Computed values

cubic Si (elemental silicon) [No. 227], cleavage along the (310) plane, a cut that shares one atomic plane's atoms between the two sides; PBEsol on rescaled r2SCAN geometries (remark: not checked against measurements; may be of another magnetic state; this cut was chosen for its relaxed work, and a flat one may break fewer bonds); rigid work of separation (both faces together, unrelaxed) 4.49 J/m²; peak traction (in rigid separation, estimated at r2SCAN's peak opening) 30.7 GPa